compound; space group; functional; workfunction [eV]
hexagonal Co3GaPb2 (10-11) surface; P6/mmm, No. 191; DFT-r2SCAN; 3.98